r2SCAN+rVV10 predicts that Tl2PmYSe4 (P2/m) has an energy separation ΔE to the next valence band of 0.92 eV. r2SCAN+rVV10 gives monoclinic KSr2ScCl8 (P2/m) an energy separation ΔE to the next valence band of 0.18 eV. r²SCAN gives orthorhombic holmium aluminate an energy separation ΔE to the next valence band of 0.00 eV. r2SCAN+rVV10 predicts that trigonal Na2ThAs2 (P-3m1) has an energy separation ΔE to the next valence band of 0.00 eV. r²SCAN gives orthorhombic YSi3N5 (P212121) an energy separation ΔE to the next valence band of 0.00 eV. r2SCAN+rVV10 predicts that triclinic C13H10ClNO2 (P-1) has an energy separation ΔE to the next valence band of 0.04 eV. r²SCAN gives monoclinic Na2Li2ZnTeO6 (C2) an energy separation ΔE to the next valence band of 0.02 eV. r²SCAN gives orthorhombic RbAgCO3 (Ibca) an energy separation ΔE to the next valence band of 0.00 eV. r2SCAN+rVV10 gives defect chalcopyrite cadmium gallium telluride an energy separation ΔE to the next valence band of 0.00 eV. r²SCAN gives double perovskite Cs2NaScF6 an energy separation ΔE to the next valence band of 0.00 eV. r²SCAN gives monoclinic indium nitrate (In(NO3)3) (Cc) an energy separation ΔE to the next valence band of 0.07 eV. r²SCAN predicts that rhombohedral Sr2PbV2O8 (R3m) has an energy separation ΔE to the next valence band of 0.15 eV. r²SCAN gives monoclinic SrAl2H8 (C2/m) an energy separation ΔE to the next valence band of 0.36 eV. r2SCAN+rVV10 predicts that trigonal Sr6N3HI2 (P-3m1) has an energy separation ΔE to the next valence band of 0.00 eV. r2SCAN+rVV10 gives monoclinic Sr2MgBr6 (P21/c) an energy separation ΔE to the next valence band of 0.03 eV. r2SCAN+rVV10 gives tetragonal Cs2PdBrCl5 (I4mm) an energy separation ΔE to the next valence band of 0.00 eV.